DFT results

- amorphous In-Zn oxide (In:Zn = 2:1), O atom (bonded to 3 In at 2.09 to 2.14 Å), defect-free, quenched sample 2: HSE06 on r²SCAN geometries (remark: such values missed their lab check; a learned potential made the glass) C_Q (e²qQ/h) of ¹⁷O 5.90 MHz
- gaseous Nb(O)Me3, name: trimethyloxoniobium: PBE0-D3(BJ)//ωB97X-D3(BJ) (remark: not checked against measurements) first vertical ionization energy 9.88 eV, ionization energy (adiabatic) 9.18 eV, vertical first electron affinity 0.06 eV, adiabatic electron affinity (AEA) 0.59 eV, first VDE of the corresponding monoanion 1.10 eV
- gaseous Ta2Cl10 in the saturated vapor over solid Ta2Cl10, molecular crystal, space group C2/m, 3 formula units per primitive cell: r²SCAN-D4//rev-vdW-DF2 (remark: the same calculation in rev-vdW-DF2 missed its lab check on differences between like compounds; melting and decomposition are ignored) mole fraction at T(P_vap = 1 Torr) 0.00096
- unsupported 8-cation-layer Hf0.5Zr0.5O2 (011) slab cleaved from the monoclinic P21/c phase, Hf and Zr in alternate planes, with 2 H2O taken up on each face per 38 Å² cell: PBEsol on r²SCAN+rVV10 geometries (remark: not checked against measurements) ΔE vs. bulk m-phase (P21/c) and free H2O at 0 K 45.7 meV per cation
- amorphous indium gallium zinc oxide with an atomic ratio of In:Ga:Zn = 2:2:1, In atom (bonded to 6 O; 4.00 Å from the defect) at interstitial H (charge -1; as H on metal; nearest metals Ga at 1.6 Å, In at 2.7 Å, Zn at 2.8 Å, In at 3.1 Å and Ga at 3.5 Å): r²SCAN (remark: such values missed their lab check, which had only other elements; a learned potential made the glass; usually not the lowest form at this charge; includes a lasting rearrangement of the glass) QCC C_Q for In-115 241 MHz, asymmetry parameter of the nuclear quadrupole interaction 0.82
- amorphous In-Ga-Zn oxide (In:Ga:Zn = 1:3:2), O atom (bonded to 3 Ga; 2.63 Å from the defect) at interstitial H (charge -1; as a hydroxyl; nearest metals Zn at 2.4 Å, In at 2.7 Å, Ga at 2.7 Å, Zn at 2.7 Å and In at 2.8 Å): LAK on r²SCAN geometries (remark: such values missed their lab check; a learned potential made the glass; metals trap two of the electrons, and in HSE06 such forms are almost never as stable as charge +1; includes a lasting rearrangement of the glass) C_Q (e²qQ/h) of ¹⁷O 5.18 MHz
- Ti adatom on fcc Rh(111), one per surface cell, 100 Å² surface cell: PBEsol + Boltzmann transport (remark: the same calculation in r2SCAN missed its lab check) surface diffuseness 1 − p (0 = fully specular) 0.760, surface-scattering contribution to the resistivity–thickness product per surface, thick-film limit 3.97 μΩ cm nm, defect cross-section for diffuse scattering 13.8 Å², Δ(ρt) relative to the clean surface, per defect per nm² 0.72 μΩ cm nm
- H atom loss from gaseous CH2F to form CHF: ωB97M-V//ωB97X-D3(BJ) (remark: not checked against measurements) dissociation energy at 0 K 3.98 eV